Calculated properties

Within HSE06 + spin-orbit coupling, mobile electrons in Ca4SnS5 in I4 is found to have a Seebeck coefficient S at T = 900 K and doping concentration 1e+18 cm⁻³ of -720 uV/K, a Seebeck coefficient S at T = 900 K and doping concentration 1e+19 cm⁻³ of -522 uV/K, a Seebeck coefficient S at T = 900 K and doping concentration 1e+20 cm⁻³ of -324 uV/K and a Seebeck coefficient S at T = 900 K and doping concentration 1e+21 cm⁻³ of -123 uV/K.